DFT results

AgCrIn₈ (Pm3̄m) | DFT (r2SCAN) | formation energy from the elements: 0.09 eV per atom
MnN₄VZn₃ (P2₁) | DFT (r2SCAN) | formation energy from the elements: -0.43 eV per atom
CuFeO₆Ru₂ (R3) | r2SCAN+U | formation energy from the elements: -1.17 eV per atom
CuIn₃Te₅ (Cm) | r2SCAN+rVV10 | formation energy from the elements: -0.36 eV per atom
GeWO5 (Ima2) | r2SCAN+rVV10 | formation energy from the elements: -2.08 eV per atom
GeTaW₂ (Ama2) | DFT (r2SCAN) | formation energy from the elements: -0.03 eV per atom
Ca3Ag4Si3 (Cmcm) | DFT (r2SCAN) | formation energy from the elements: -0.37 eV per atom
AlSb | r2SCAN+rVV10 | formation energy from the elements: -0.24 eV per atom; vs observed: formation enthalpy -12.034 kcal/mol (298 K)